ordered Ga0.25In0.75Sb0.25P0.5As0.25 (Cm, no. 8) by DFT (r2SCAN) => E_mix (ref. GaIn3P3As and GaIn3Sb3As, both Pm) 32.34 meV per atom